{"formula": "InSnSb", "sg": "I-4m2", "xc": "r2SCAN+rVV10", "magnetic moment [μB/atom]": 0.0}